DFT results

compound & case & theory & remark & O 1s binding energy shift in the initial-state approximation, relative to the O mean in the pristine film [eV] & O 1s binding energy shift without final-state effects, relative to the same atom in the absence of the defect [eV] \\
\hline
a-InGaZnO$_{4}$ obtained at a quenching rate of 3 K ps⁻¹ & O atom (bonded to 2 In, 1 Ga and 1 Zn; 3.47 Å from the defect) at interstitial H (charge +1; as a hydroxyl; nearest metals Zn at 2.5 Å, Zn at 2.6 Å, In at 2.7 Å, Zn at 2.9 Å and Zn at 3.0 Å) & r2SCAN & not checked against measurements; a learned potential made the glass; without the cell's charged background, about 0.2 eV higher per unit of positive charge; with the core hole its sign may differ & 0.15 & -0.04 \\
amorphous In-Ga-O with In:Ga = 1:1 & O atom (bonded to 3 Ga; 2.65 Å from the defect) at interstitial H (charge +1; as a hydroxyl; nearest metals Ga at 2.3 Å, Ga at 2.3 Å, Ga at 2.5 Å, Ga at 2.9 Å and In at 3.2 Å) & r2SCAN & not checked against measurements; a learned potential made the glass; without the cell's charged background, about 0.2 eV higher per unit of positive charge; with the core hole its sign may differ & -0.04 & 0.20 \\
amorphous In-Ga-Zn oxide (In:Ga:Zn = 3:1:1) & O atom (bonded to 3 In and 1 Ga; 3.12 Å from the defect) at interstitial H (charge -1; as a hydroxyl; nearest metals In at 2.7 Å, In at 2.7 Å, In at 2.9 Å, In at 3.0 Å and Ga at 3.0 Å) & r2SCAN & not checked against measurements; a learned potential made the glass; metals trap two of the electrons, and in HSE06 such forms are almost never as stable as charge +1; without the cell's charged background, about 0.2 eV higher per unit of positive charge; with the core hole its sign may differ & -0.05 & 0.00 \\
amorphous 1:3:2 indium-gallium-zinc oxide & O atom (neighbours Ga at 1.86 Å (which has 4 O), Ga at 1.88 Å (4 O), Ga at 1.88 Å (4 O); 2.98 Å from the defect) at an O vacancy holding one H (charge +1; as H on metal; the missing O was bonded to 1 In, 1 Ga and 1 Zn; nearest metals Zn at 1.8 Å, In at 2.2 Å, Ga at 2.7 Å, Zn at 3.3 Å and Zn at 3.7 Å) & r2SCAN & not checked against measurements; a learned potential made the glass; without the cell's charged background, about 0.2 eV higher per unit of positive charge; with the core hole its sign may differ & 0.95 & 0.26 \\
amorphous In-Ga-O with In:Ga = 1:2 & O atom (bonded to 3 Ga; 2.33 Å from the defect) at an O vacancy holding two H (charge +2; as one H on metal and a hydroxyl; the missing O was bonded to 4 Ga; nearest metals Ga at 1.8 Å, Ga at 2.0 Å, Ga at 2.2 Å, Ga at 2.2 Å and Ga at 3.3 Å) & r2SCAN & not checked against measurements; a learned potential made the glass; without the cell's charged background, about 0.2 eV higher per unit of positive charge; with the core hole its sign may differ & 0.54 & 0.50 \\
amorphous 2:1:1 indium-gallium-zinc oxide & O atom (bonded to 2 In and 2 Zn; 2.86 Å from the defect) at an O vacancy holding two H (charge +2; as one H on metal and a hydroxyl; the missing O was bonded to 1 In, 1 Ga and 2 Zn; nearest metals In at 1.8 Å, Zn at 2.0 Å, Zn at 2.2 Å, Ga at 2.4 Å and Zn at 3.6 Å) & r2SCAN & not checked against measurements; a learned potential made the glass; without the cell's charged background, about 0.2 eV higher per unit of positive charge; with the core hole its sign may differ & -0.15 & 0.04 \\
amorphous 2:1:2 indium-gallium-zinc oxide & O atom (bonded to 2 In and 1 Zn; 3.57 Å from the defect) at an O vacancy holding one H (charge +1; as H on metal; the missing O was bonded to 3 In and 1 Zn; nearest metals Zn at 1.8 Å, In at 2.2 Å, In at 2.4 Å, In at 2.6 Å and In at 3.2 Å) & r2SCAN & not checked against measurements; a learned potential made the glass; without the cell's charged background, about 0.2 eV higher per unit of positive charge; with the core hole its sign may differ & -0.13 & 0.08 \\
amorphous In-Zn-O with In:Zn = 1:2 & O atom (bonded to 1 In and 2 Zn; 3.74 Å from the defect) at interstitial H (charge -1; as a hydroxyl; nearest metals Zn at 2.5 Å, Zn at 2.5 Å, In at 2.5 Å, Zn at 2.6 Å and Zn at 2.8 Å) & r2SCAN & not checked against measurements; a learned potential made the glass; metals trap two of the electrons, and in HSE06 such forms are almost never as stable as charge +1; without the cell's charged background, about 0.2 eV higher per unit of positive charge; with the core hole its sign may differ & -0.52 & -0.14 \\